Simulation summary

Fe2Co2Au3 [I4mm, tetragonal] by PET-OMat-S (machine-learned potential) → formation energy 0.1 eV per atom
NbSiC2 [P3m1, trigonal] by LAK → formation energy -0.1 eV per atom
NdCr4Al8 [I4/mmm, tetragonal] by GGA-PBE → formation energy -0.2 eV per atom
BaCaZr2O6 [P4/mmm] by LDA (remark: doubtful) → formation energy -3.6 eV per atom
double perovskite Ba2FeMoO6 by GGA-PBE → formation energy -2.3 eV per atom
MgZn3O4 [R3m, rhombohedral] by GGA-PBE → formation energy -1.7 eV per atom
TaIr2Ag [Fm-3m, cubic] by PET-OMat-S (machine-learned potential) → formation energy -0.2 eV per atom
Sn5Bi [R-3m] by PET-OMat-S (machine-learned potential) → formation energy 0.1 eV per atom
HfGe2SiO8 [Pm] by r²SCAN → formation energy -2.5 eV per atom
HfSnS3Se, 2D form by LDA → formation energy -0.9 eV per atom
PbBi2TiO6 [R3, rhombohedral] by MACE-MPA-0+D3(BJ) (machine-learned potential) → formation energy -1.9 eV per atom
InAl3O6 [R32, rhombohedral], ordered R3 structure with 38% unlike-atom pairs by MACE-MPA-0 (machine-learned potential) → formation energy -2.8 eV per atom
ScGaAl2N4 [P3m1, trigonal], ordered P3m1 structure with 30% unlike-atom pairs by MACE-MPA-0 (machine-learned potential) → formation energy -1.2 eV per atom
KMgVF6 [Imma, orthorhombic] by PBE+U → formation energy -3.4 eV per atom
HfTi3N4 [P4/mmm, tetragonal] by MACE-MPA-0 (machine-learned potential) → formation energy -1.8 eV per atom
fluorite-type SrCl2 [Fm-3m], started as Pbcn by SevenNet-l3i5 (machine-learned potential) → formation energy -2.5 eV per atom; vs measured: formation enthalpy -829 kJ/mol (298 K)